Computed values

| crystal | symmetry | case | method | remark | result |
|---|---|---|---|---|---|
| 4H-silicon carbide | - | Ga replacing C, Wyckoff 2b site, 4-fold coordinated by Si, mean neighbour distance 1.88 Å | HSE06 | not checked against measurements | full width at half maximum of the emission band at 300 K for hole capture at charge -1 0.42 eV |
| h-boron nitride | P6₃/mmc, hexagonal | Mn interstitial defect | DD-RSH-CAM | a lower state may be missing; this method missed its lab check on levels | full width at half maximum of the emission band at 300 K for hole capture at charge +1 0.61 eV |
| carbon | Fd3̄m, cubic | substitutional Pd | DD-RSH-CAM | - | PL band width W(300 K) for electron capture by the +1 state 0.39 eV |